DFT results

Task: estimate the r2SCAN meta-GGA result for AuInZr2 (space group P4/mmm).
Answer: wavelength of the dip in R(λ) 410 nm and reflectivity at the dip wavelength 43 %

Q: What does r2SCAN meta-GGA give for TeTi2 (space group I4/mmm)?
A: The wavelength of the dip in R(λ) is 550 nm and the reflectivity at the dip wavelength is 50 %.

Q: What does r2SCAN meta-GGA give for GaMoZr2 (space group P4/mmm)?
A: The wavelength of the dip in R(λ) is 660 nm and the reflectivity at the dip wavelength is 50 %.

Q: What does r2SCAN meta-GGA give for IrTc3 (space group P6_3/mmc)?
A: The wavelength of the dip in R(λ) is 630 nm and the reflectivity at the dip wavelength is 57 %.

Task: estimate the r2SCAN meta-GGA result for C3PTi4 (space group R-3m).
Answer: wavelength of the dip in R(λ) 700 nm and reflectivity at the dip wavelength 45 %

Task: estimate the r2SCAN meta-GGA result for Ga3Ir2RhZn3 (space group P-62m).
Answer: wavelength of the dip in R(λ) 560 nm and reflectivity at the dip wavelength 47 %

Task: estimate the r2SCAN meta-GGA result for Zr2Cu2Si3 (space group Cmcm).
Answer: wavelength of the dip in R(λ) 740 nm and reflectivity at the dip wavelength 50 %

Q: What does r2SCAN meta-GGA give for CuGaMnNi (space group F-43m)?
A: The wavelength of the dip in R(λ) is 400 nm and the reflectivity at the dip wavelength is 37 %.

Task: estimate the r2SCAN meta-GGA result for Zr5Ru4Ir (space group P4/mmm).
Answer: wavelength of the dip in R(λ) 500 nm and reflectivity at the dip wavelength 46 %

Q: What does r2SCAN meta-GGA give for Hf3N8Sc4Ti (space group R-3m)?
A: The wavelength of the dip in R(λ) is 490 nm and the reflectivity at the dip wavelength is 4 %.

Task: estimate the r2SCAN meta-GGA result for CCl5Sc4 (space group C2/m).
Answer: wavelength of the dip in R(λ) 670 nm and reflectivity at the dip wavelength 26 %

Task: estimate the r2SCAN meta-GGA result for NNbTiZr2 (space group P4/mmm).
Answer: wavelength of the dip in R(λ) 440 nm and reflectivity at the dip wavelength 48 %